Calculated properties

Task: estimate the r²SCAN with half a core hole result for an O atom (of a hydroxyl; neighbours Ga at 1.86 Å (which has 4 O), Ga at 1.90 Å (4 O); H at 1.033 Å; 1.03 Å from the defect) at interstitial H (charge +1; as a hydroxyl; nearest metals Ga at 2.3 Å, Ga at 2.3 Å, Zn at 2.5 Å, In at 2.9 Å and In at 3.0 Å) in low-density a-InGaZnO4 (ρ = 5.53 g/cm³) (broadening = 1 eV, energy calibrated to expt. ZnO peak) (remark: such values missed their lab check; a learned potential made the glass; includes a lasting rearrangement of the glass).
Answer: photon energy at which the O K-edge absorption cross section first reaches 0.25 Mb 534.22 eV, normalized first moment of the O K-edge XAS spectrum over 528–548 eV 540.59 eV, O K-edge XAS peak position (1st of 2 peaks) 538.1 eV and O K-edge absorption peak energy (2nd of 2 peaks) 541.4 eV